First-principles data

Task: estimate the r2SCAN result for CsCl-type YZn.
Answer: electrons per atom (filled shells, Y 4d) 2.5, band centre from the Fermi level (filled shells, Y 4d) -1.74 eV, electrons per atom (filled shells, Zn 3d) 9.9 and band centre from the Fermi level (filled shells, Zn 3d) -7.18 eV

Task: estimate the r2SCAN result for CaBe2Ge2-type GdIr2Si2.
Answer: volume 16.7 Å³ per atom